With DD-PBE0 on HSE06 geometries, we obtain for Ti on Hf's site next to interstitial Li in monoclinic HfO2 in P21/c (charge 0, spin 1/2, about C1 symmetry, nucleus: Hf with 7 O at 2.04 to 2.25 Å, 3.37 Å from the atom with the most spin) (remark: hardly checked against measurements for such a metal; the isotropic part lacks core polarization) an isotropic ¹⁷⁷Hf hyperfine coupling a of 6.52 MHz and an axial ¹⁷⁷Hf hyperfine coupling b (A∥ = a + 2b) of -0.20 MHz.